Computed values

At the HSE06 on r2SCAN geometries level, a Zn atom (bonded to 5 O at 1.98 to 2.30 Å) in amorphous Ga-Zn oxide (Ga:Zn = 1:5) (defect-free, quenched sample 3) (remark: such values missed their lab check; a learned potential made the glass; the sign means little, as η is near 1) shows a quadrupole coupling C_Q of ⁶⁷Zn of -12.8 MHz.
At the HSE06 on r2SCAN geometries level, a Zn atom (bonded to 4 O at 1.91 to 2.00 Å) in amorphous Ga-Zn oxide (Ga:Zn = 1:2) (defect-free, quenched sample 3) (remark: such values missed their lab check; a learned potential made the glass) shows a quadrupole coupling C_Q of ⁶⁷Zn of 15.2 MHz.
According to DFT (r2SCAN), a Zn atom (neighbours O at 1.89, 1.90, 1.91 and 2.26 Å; nearest metal Zn at 2.89 Å; 2.17 Å from the defect) at interstitial H (charge +1; as a hydroxyl; nearest metals Zn at 2.2 Å, Zn at 2.4 Å, Zn at 2.4 Å, Zn at 2.7 Å and In at 2.7 Å) in amorphous In-Zn oxide (In:Zn = 1:5) (remark: such values missed their lab check; a learned potential made the glass; includes a lasting rearrangement of the glass) has a quadrupole coupling C_Q of ⁶⁷Zn of 37.4 MHz and a field-gradient asymmetry η of 0.42.
At the DFT (r2SCAN) level, a Zn atom (bonded to 4 O; 2.76 Å from the defect) at an O vacancy (charge +2; the missing O was bonded to 1 Ga and 3 Zn; nearest metals Zn at 2.0 Å, Zn at 2.5 Å, Zn at 2.8 Å, Zn at 2.8 Å and Ga at 3.0 Å) in a-In–Ga–Zn–O with cation ratio In:Ga:Zn = 1:3:6 (remark: such values missed their lab check; a learned potential made the glass; includes a lasting rearrangement of the glass) shows a quadrupole coupling C_Q of ⁶⁷Zn of 24.7 MHz and a field-gradient asymmetry η of 0.69.
At the DFT (r2SCAN) level, a Zn atom (bonded to 4 O at 1.93 to 2.03 Å) in amorphous In-Zn oxide (In:Zn = 1:2) (defect-free, quenched sample 3) (remark: such values missed their lab check; a learned potential made the glass) shows a quadrupole coupling C_Q of ⁶⁷Zn of 25.1 MHz and a field-gradient asymmetry η of 0.52.